First-principles data

Calculations on the etch step (*N)2(*NH)SiCl + HCl(g) + H2O(g) → (*N)(*NH)SiCl2 + *NH + H2O(g) (HCl breaking the Si-N back bond (to *N), with H2O as the proton's relay) on β-Si3N4(0001) with a mixed termination of 6.0 NH and 6.0 Cl per nm² (1.50 nm² cell) with r²SCAN+rVV10 yield a zero-point correction to the co-adsorption energy of both molecules before reaction of 0.12 eV.